Simulation summary

Within r²SCAN, triclinic ordered Mg0.5Cd0.25Hg0.25Te0.75Se0.25 (P1) is found to have a ΔEf of -0.77 eV per atom.
Within HSE, Ta substituting for vanadium in inverse trirutile WV2O6 (1/8 substitution) (remark: doubtful: the cell isn't fully relaxed) is found to have a N(E) within ~0.4 eV of EF of 0.021 states/eV per atom, a spin polarisation in the vicinity of the Fermi level of 97.26 %, a total spin magnetic moment of the cell of 16 μB and a largest atomic spin magnetic moment of 2.108 μB.